Calculated properties

## sapphire (Al₂O₃), Si_{Al}–C_{O} center, charge 0, C1 symmetry
HSE06 at r²SCAN's lattice results
d(C–Si) at the defect: 1.795 angstrom